Computed values

## α-cristobalite SiO₂(101) with 4.9 Q³ silanols/nm², Cl atom (bonded to Zn; accepting an H bond from O; one of 2 alike) of intact adsorbed ZnCl2, coverage = 0.61/nm2
PBEsol ΔSCF on r2SCAN+rVV10 geometries results
remark: not checked against measurements
chemical shift ΔEb of the chlorine 2p3/2 binding energy relative to chlorine bonded to zinc in ZnCl₂ vapour: -1.75 eV

## O-covered Ir(111) (0.25 ML, fcc sites, 2×2), Cl atom (in Cl3Si; bonded to Si, and to Ir of the surface) of reacted SiCl4 (split into Cl3Si (on Ir and O) and Cl (on Ir)), coverage = 0.98/nm2
RPBE ΔSCF on r2SCAN+rVV10 geometries results
remark: not checked against measurements; other products may be lower
BE(Cl 2p3/2) + Φ(adsorbate-free surface) − BE(Cl 2p3/2, Cl bonded to Si in SiCl₄ gas): -1.75 eV